Calculated properties

MnCoPdAu6 in Cm
functional: HISS
net magnetic moment μ: 0.75 μB per atom

BaCoGe in P4/nmm, (101) surface plane, 14.8 Å film
functional: GGA-PBEsol
net magnetic moment μ: 0.03 μB per atom

Fe$_{5}$W$_{3}$B$_{8}$ in C2
functional: GGA-PBEsol
net magnetic moment μ: 0.43 μB per atom

PtCu2Ni4 in P-1
functional: HSE06
net magnetic moment μ: 0.51 μB per atom

VSn$_{4}$Se$_{10}$ in C2/m, atomically thin sheet, 2 layers
functional: HSE03
remark: doubtful: the cells may differ in a second way, such as a distortion that only some of them made, so their differences needn't come from the stated change
net magnetic moment μ: 0.07 μB per atom

PtPd$_{3}$Ni$_{4}$ in I4/mmm
functional: SOGGA
net magnetic moment μ: 0.54 μB per atom

zircon-type YbVO$_{4}$, (110) surface plane, 7.4 Å film
functional: r²SCAN
remark: 4f moments left out
net magnetic moment μ: 0.00 μB per atom

CrMoCN in P$\bar{3}$m1, (11$\bar{2}$0) surface plane, 6.9 Å film
functional: r2SCAN+rVV10
remark: doubtful
net magnetic moment μ: 0.31 μB per atom

FeRhCoGa in F$\bar{4}$3m
functional: HSE06
net magnetic moment μ: 1.25 μB per atom

Cr$_{3}$CoTe$_{8}$ in C2/m, atomically thin sheet, 1 layer
functional: HSE12s
net magnetic moment μ: 0.69 μB per atom

IrNiO$_{4}$ in P2/c
functional: HISS
net magnetic moment μ: 0.17 μB per atom

ZrNbMn4 in P-3m1
functional: TASK
net magnetic moment μ: 1.71 μB per atom

Ba2CaFeO6 in Fm-3m
functional: LDA
net magnetic moment μ: 0.39 μB per atom

MnPdS2 in R-3m, (11-20) surface, 7.8 Å film
functional: vdW-DF2
net magnetic moment μ: 0.76 μB per atom

MnRu$_{3}$In$_{4}$Sn$_{4}$ in P4
functional: BEEF-vdW
net magnetic moment μ: 0.21 μB per atom

La4Fe2AlGaC2 in I4/mmm
functional: GGA-PBEsol
net magnetic moment μ: 0.06 μB per atom